{"formula": "cubic TiN", "sg": "Fm-3m", "case": "Ag interstitial defect", "xc": "DFT (r2SCAN)", "q_Bader(Ag) [e]": 0.30, "local magnetic moment on Ag [μ_B]": 0.0, "trace of the relaxation volume tensor [Å³]": 27.4, "closest Ag-N contact [Å]": 2.07, "closest Ag-Ti contact [Å]": 2.29}
{"formula": "cubic Si", "sg": "Fd-3m", "case": "under (001)[100] shear, all other stress components relaxed", "xc": "DFT (r2SCAN)", "Cauchy shear stress at 1.4% shear strain [GPa]": 1.15, "Cauchy shear stress at 3.5% shear strain [GPa]": 2.88, "Cauchy shear stress at 7% shear strain [GPa]": 5.74, "Cauchy shear stress at 10.5% shear strain [GPa]": 8.35, "Cauchy shear stress at 14% shear strain [GPa]": 10.5, "Cauchy shear stress at 17.5% shear strain [GPa]": 12.4}
{"formula": "initially bare α-Al2O3(0001), after adsorbing 2.9 HF per nm²", "case": "1.37 nm² cell", "xc": "r²SCAN+rVV10", "remark": "from a provisional projection", "avg. ICOHP (Al–O back bonds, intact), before modification, surface Al binding 1 added F [eV]": -6.94, "bond-averaged ICOHP for intact back bonds from surface Al with 1 added F to neighboring O, after modification [eV]": -5.76}
{"formula": "cubic Al2Pt", "sg": "Fm-3m", "case": "F hopping between interstitial positions", "xc": "r²SCAN+rVV10 + harmonic transition-state theory on rescaled r²SCAN geometries and vibrations", "remark": "not checked against measurements; a lower, broken-up form of the interstitial isn't counted; one hop wasn't confirmed by a DFT saddle, so a barrier may be higher; in at least one functional the barrier is too small to resolve", "log₁₀ D (D in m²/s) at 100 °C": -10.3, "log₁₀ D (D in m²/s) at 400 °C": -9.0, "log₁₀ D (D in m²/s) at 800 °C": -8.4, "diffusion activation energy Q (from the slope of the Arrhenius plot at 400 °C) [eV]": 0.22, "log10 D0 (D0 in m²/s, T = 400 °C)": -7.3}
{"formula": "aqueous conversion of [TeF(OH)3(H2O)] (distorted square pyramidal, singlet) to [TeF(OH)3] (seesaw, singlet)", "case": "balanced with H2O(l)", "xc": "ωB97M-V/SMD//B3LYP-D4 with no outer waters", "remark": "not checked against measurements", "change in standard Gibbs free energy at 25 °C [kJ mol⁻¹]": -12.9}
{"formula": "F_O defect in a-In-Ga-Zn-O with a cation ratio of In:Ga:Zn = 4:2:3", "case": "site-averaged value", "xc": "HSE06 (relaxed in HSE06)", "remark": "a learned potential made the glass; not checked against measurements; some of its traps are shallow in r2SCAN, and may ionise in a larger cell", "(+1/-1) level's depth below the conduction band minimum [eV]": -0.73}
{"formula": "clean (111) facet of Cu", "case": "reaction [C5H7O2]* + Hf(OtBu)4 → OtBu* + [C5H7O2]Hf(OtBu)3* (Hf(OtBu)4 = tetrakis(tert-butoxo)hafnium) at a full inhibitor layer of acetylacetone (enol) (bound by Hacac → C5H7O2* + ½ H2; 2.7 per nm²), surface cell area 1.48 nm², p = 10 Pa", "xc": "transition-state theory on rev-vdW-DF2//r²SCAN+rVV10", "remark": "not checked against measurements; from a constrained structure, not a true saddle; with estimated vibrations", "lg(k/s⁻¹) for the reaction starting from the adsorbed state, 250 °C": -0.1}
{"formula": "(10-10) surface of AlN with one NH2 group bonded to each outermost aluminum and one hydrogen atom to each outermost nitrogen", "case": "band of the symmetric C-H stretch of CH3 bonded to N (one mode per cell) at the reacting site after the step N-H* + Hf(NEtMe)4 → N-Hf(NEtMe)3* + HNEtMe, cell area 0.9 nm²", "xc": "r²SCAN+rVV10", "remark": "noisy force constants; the product may have lower forms", "longitudinal interatomic force constant (Cartesian IFC) of the bond [eV/Å²]": 26.5}
{"formula": "amorphous In-Ga-Zn oxide (In:Ga:Zn = 4:1:1)", "case": "O atom (bonded to 3 In and 1 Ga at 1.88 to 2.58 Å), defect-free, quenched sample 3", "xc": "HSE06 on r²SCAN geometries", "remark": "such values missed their lab check; a learned potential made the glass", "¹⁷O quadrupole coupling C_Q (eQV_zz/h) [MHz]": -3.71}
{"formula": "W(NtBu)2(NMe2)2 adsorbed on Si0.5Ge0.5(100)-(2×1), with one H on each dimer atom", "case": "coverage 0.41 per nm², intact", "xc": "rev-vdW-DF2//r²SCAN+rVV10", "remark": "not checked against measurements; one random arrangement of the alloy", "ΔE_ads (negative means binding) [eV]": -0.63}
{"formula": "gas-phase reaction Ge(allyl)Me3 → GeMe3 + allyl", "xc": "r²SCAN-D4//PBE0-D3(BJ)", "remark": "not checked against measurements", "ΔH_diss(298 K) of the bond [kJ mol⁻¹]": 240.9}
{"formula": "reaction Ir(hfac)* → Ir* + hfac* on Ir(111)", "case": "hfac: hexafluoroacetylacetonate", "xc": "harmonic transition-state theory on optB88-vdW//rev-vdW-DF2", "remark": "the same calculation in rev-vdW-DF2 missed its lab check on barriers; the barrier may be too low, as DFT didn't follow the whole path; DFT didn't follow the whole path", "200 °C forward rate constant, log10(k/s⁻¹)": -0.1, "300 °C forward rate constant, log10(k/s⁻¹)": 2.3, "400 °C forward rate constant, log10(k/s⁻¹)": 3.9, "log10(k_rev/s⁻¹) at 300 °C, per site at unit coverages": 7.9}
{"formula": "gaseous BCl(AsH3)", "case": "name: (arsine)chloroboron", "xc": "PBE0-D3(BJ)//ωB97X-D3(BJ)", "remark": "not checked against measurements; the neutral has a lower form", "vertical ionization energy [eV]": 8.91, "first adiabatic ionization energy [eV]": 6.98, "adiabatic EA with rearrangement of the anion [eV]": 3.41}
{"formula": "(110) surface of molybdenum with a 2×1 superstructure of oxygen in threefold hollows at half-monolayer coverage", "case": "C atom (in C4H10AlO; bonded to 3 H and Al) of reacted AlMe2(OiPr) (split into C4H10AlO (on Mo and O) and CH3 (on Mo)), 0.89 nm⁻² coverage", "xc": "r²SCAN on r²SCAN+rVV10 geometries", "remark": "other products may be lower; the hole is probably overscreened in this small cell", "net Bader charge of the core-ionized carbon atom, core-hole charge included [e]": -1.37, "adsorbate's uptake of Bader electrons in response to core ionisation (overstates the charge transfer)": 0.31}
{"formula": "bare W(110)", "case": "HfCl4 adsorbed on a full inhibitor layer of methanesulfonic acid (bound by MeSO3H → CH3SO3* + ½ H2; 6.1 per nm²), less one molecule per cell,, 1.48 nm² cell", "xc": "optB88-vdW//r²SCAN+rVV10", "remark": "not checked against measurements", "energy of molecular adsorption, with negative values meaning bound [eV]": -1.30}
{"formula": "amorphous InGaZnO4 of low density (5.53 g/cm³)", "case": "O atom (bonded to 2 In and 1 Zn; 3.86 Å from the defect) at an O vacancy holding two H (charge 0; as two H on metals; the missing O was bonded to 4 In; nearest metals In at 2.1 Å, In at 2.3 Å, In at 2.3 Å, In at 2.5 Å and Zn at 3.5 Å)", "xc": "HSE06 on r²SCAN geometries", "remark": "such values missed their lab check; a learned potential made the glass; the structure isn't a minimum in HSE06", "¹⁷O quadrupole coupling C_Q (eQV_zz/h) [MHz]": 5.45}